[r²SCAN+rVV10] film of rhombohedral aluminum fluoride (01-12) on hexagonal aluminum nitride (10-10): ideal work of separation = 1.38 J/m², shortest nearest-neighbour distance across the interface = 1.75 Å, interfacial dipole shift = 2.26 eV
[r²SCAN+rVV10] film of orthorhombic Cu3Sn(100) on rhombohedral RbErS2(10-14) (remark: this method failed a lab check: work of separation): ideal work of separation = 0.59 J/m²
[r²SCAN+rVV10] I4/mcm RbN3(001) on Amm2 BaTiO3(100): ideal work of separation = 0.65 J/m², shortest nearest-neighbour distance across the interface = 2.27 Å, interfacial dipole shift = -0.18 eV
[r²SCAN+rVV10] film of tetragonal indium(101) on trigonal barium zincate (10-10) (remark: this method failed a lab check: work of separation): ideal work of separation = 0.98 J/m²
[r²SCAN+rVV10] film of tetragonal zinc diphosphide (001) on cubic cadmium oxide (100): ideal work of separation = 0.77 J/m², shortest nearest-neighbour distance across the interface = 2.02 Å, interfacial dipole shift = 0.75 eV
[r²SCAN+rVV10] film of hexagonal lithium peroxide (0001) on hexagonal tungsten disulfide (0001): ideal work of separation = 0.40 J/m², shortest nearest-neighbour distance across the interface = 2.81 Å, interfacial dipole shift = -0.86 eV
[r²SCAN+rVV10] Cd(0001) on HfGeO4(001) (scheelite structure) (remark: this method failed a lab check: a work of adhesion's change between two substrates): ideal work of separation = 0.50 J/m², metal–substrate work of adhesion Wa (not exceeding 2σ_metal) = 0.50 J/m², contact angle = 85 °
[r²SCAN+rVV10] Cd(0001) on TaN-ended TaN(11−21) (ε-TaN structure): ideal work of separation = 1.67 J/m², metal–substrate work of adhesion Wa (not exceeding 2σ_metal) = 0.92 J/m², contact angle = 0 °, separation between the metal and substrate slabs = 2.29 Å